At the LDA on r2SCAN+rVV10 geometries level, Al on the Hf sublattice paired with a missing O atom at the 180° ferroelectric domain wall on (010) in polar orthorhombic (Pca2₁) HfO₂ (tetragonal mode preserved across the wall, polar layers in registry, charge state +1, defect pair at (0, 0, 0) and (-0.25, -0.25, -0.25) in the nonpolar parent cell, 3-fold coordinated O site, one pair per 53 Å² of wall, wall motion with O remaining inside its cation tetrahedron) (remark: not checked against measurements) shows an Eb of the pristine domain wall (same wall area) of 0.191 eV.

According to r2SCAN on r2SCAN+rVV10 geometries, Cd substituting for Al at the 180° domain wall on (101̄0) in wurtzite AlN (IDB* zigzag inversion boundary, net charge -1 on the defect, defect density on the wall 1 per 93 Å², wall moving as a whole flat front) (remark: not checked against measurements) has an Eb of the pristine domain wall (same wall area) of 3.110 eV.

According to r2SCAN+rVV10, C substituting for N at the 180° domain wall on (101̄0) in wurtzite AlN (zigzag IDB* held planar during migration, -2% biaxial strain normal to the polar axis, one defect in charge state -1 per 92 Å² of boundary) (remark: not checked against measurements) has an Eb of the pristine domain wall (same wall area) of 3.814 eV.

At the LDA on r2SCAN+rVV10 geometries level, Al on the Hf sublattice paired with a missing O atom at the 180° ferroelectric domain wall on (100) in polar orthorhombic (Pca2₁) Hf₀.₅Zr₀.₅O₂ (tetragonal distortion pattern retained, polar layers in registry, alternating cation planes along [001], q = +1, defect pair at fractional coordinates (0, 0, 0) and (0.25, -0.25, -0.25) of the nonpolar parent, 3-coordinate O site, 51 Å² of wall per pair, wall migration without oxygen leaving its cation tetrahedron) (remark: not checked against measurements; depends on the cell's width) shows an Eb of the pristine domain wall (same wall area) of 0.293 eV.